With GGA-PBEsol, we obtain for Al2Ru (No. 225) a lowest Γ-point phonon frequency excluding acoustic modes (imaginary reported as negative) of 262.8 cm-1. Calculations on PbTe (No. 194) ((11-20) biaxial strain, ε = -1.2%) with GGA-PBEsol yield a lowest Γ-point phonon frequency excluding acoustic modes (imaginary reported as negative) of 40.79 cm-1. With GGA-PBEsol, we obtain for Zn2GeO4 (No. 74) a lowest Γ-point phonon frequency excluding acoustic modes (imaginary reported as negative) of 90.29 cm-1. With rVV10, we obtain for Zr3S2Se4 (No. 164) ((0001) biaxial strain, ε∥ = +2%, ε⊥ = 0) a lowest Γ-point phonon frequency excluding acoustic modes (imaginary reported as negative) of 18.78 cm-1. Calculations on D0a Ni3Nb (under uniaxial strain of -2% in the [010] direction) with GGA-PBEsol yield a lowest Γ-point phonon frequency excluding acoustic modes (imaginary reported as negative) of 142.4 cm-1. With MACE-MPA-0 (machine-learned potential), we obtain for Ge5Si3 (No. 6) ((001) biaxial strain, ε∥ = +3.6%, ε⊥ = 0) a lowest Γ-point phonon frequency excluding acoustic modes (imaginary reported as negative) of 79.37 cm-1. With PET-OMat-S (machine-learned potential), we obtain for Al2Cu4TiHf (No. 187) a lowest Γ-point phonon frequency excluding acoustic modes (imaginary reported as negative) of 112.0 cm-1. With PET-OMAD-S (machine-learned potential), we obtain for Ag2GeS3 (No. 9) a lowest Γ-point phonon frequency excluding acoustic modes (imaginary reported as negative) of 28.55 cm-1.